First-principles data

With transition-state theory on optB88-vdW//r2SCAN+rVV10, we obtain for the reaction Hf(NMe2)4 → C8H23HfN4* + H* (by C-H scission; Hf(NMe2)4 = tetrakis(dimethylamido)hafnium) at a full inhibitor layer of methanesulfonic acid (bound by MeSO3H → CH3SO3* + ½ H2; 6.1 per nm²) on bare W(110) (1.48 nm² cell, gas at 10 Pa) (remark: not checked against measurements; a product has no bond to the surface, and might desorb; an inhibitor lifts off the surface, over an unknown barrier; an unconfirmed saddle; includes a rearrangement of the surface; the inhibitors move aside, over an unknown barrier; with estimated vibrations) a log10 of the back-reaction rate constant in s⁻¹ at 250 °C of 3.7.